Calculated properties

hexagonal WSe2(0001) on an orthorhombic InPO4(001) substrate
functional: r2SCAN+rVV10
interface dipole: -1.01 eV

film of HfO2(001) [Pbca] on orthorhombic GeAsSe(001)
functional: r2SCAN+rVV10 with HSE06 band edges
valence band discontinuity ΔEv (positive if higher in HfO2): -1.91 eV
conduction band discontinuity ΔEc (positive if higher in HfO2): 1.82 eV

tetragonal Zr3Ru (P4/mmm, No. 123)
functional: r2SCAN
misfit strain for the best symmetry-preserving match to diamond(001): 8.5 %
minimal coincident interface area with diamond(001) within 2% mismatch: 108 Å²
misfit strain for the best simple symmetry-preserving match to diamond(001): 8.5 %
in-plane strain ε at the optimal simple epitaxial match with diamond(001): 8.5 %

Sc3ZrO (Pm-3m), no spin
functional: r2SCAN
theoretical density: 4.35 g/cm³
E_coh: 5.28 eV/atom
density of states at the Fermi level: 1.309 per eV per atom

tetragonal NaTa2C2F (P4/nmm, No. 129)
functional: r2SCAN
E_f: -1.3 eV/atom

P63/mmc Ti(0001) on R-3m GeSb2Te4(0001)
functional: r2SCAN+rVV10
remark: this method failed a lab check: work of separation
ideal work of separation: 2.29 J/m²

orthorhombic HoPtAl (Pnma, No. 62)
functional: r2SCAN
shear modulus: 41 GPa
Young's modulus (Y): 111 GPa

PtSn on amorphous HfO2
functional: r2SCAN with HSE06 band edges
remark: a learned potential made the glass; doubtful
p-SBH: 3.44 eV

cubic Co2MnSi(110) on a cubic BaO(100) substrate
functional: r2SCAN+rVV10
shortest nearest-neighbor distance across the interface: 1.86 Å
interface dipole: 2.84 eV

rhombohedral PdCoO2(0001) on a β-W(111) substrate
functional: r2SCAN+rVV10
ideal work of separation: 6.30 J/m²
shortest nearest-neighbor distance across the interface: 2.52 Å
ΔΦ (PdCoO2 relative to W): 0.353 eV

rhombohedral Ni3C(01-12) on a rutile RuO2(100) substrate
functional: r2SCAN+rVV10
ideal work of separation: 2.70 J/m²
shortest nearest-neighbor distance across the interface: 1.86 Å
ΔΦ (Ni3C relative to RuO2): -0.912 eV

Pt on Ge(001)
functional: r2SCAN
specific interfacial energy: -2.16 J/m²

cubic Sc6In2O (111) surface (Fm-3m, No. 225)
functional: r2SCAN
surface energy: 1.1 J/m²

C15 YNi2(111) on a cubic LiCl(100) substrate, lattice match 2
functional: r2SCAN+rVV10
shortest nearest-neighbor distance across the interface: 2.41 Å
interface dipole: 0.144 eV

film of rhombohedral AlF3(10-14) on cubic Ge(110)
functional: r2SCAN+rVV10 with HSE06 band edges
valence band discontinuity ΔEv (positive if higher in AlF3): -7.62 eV
conduction band discontinuity ΔEc (positive if higher in AlF3): 2.45 eV

cubic NaCl(100) on a cubic InSb(110) substrate
functional: r2SCAN+rVV10
ideal work of separation: 0.165 J/m²
shortest nearest-neighbor distance across the interface: 3.33 Å
interface dipole: -0.0448 eV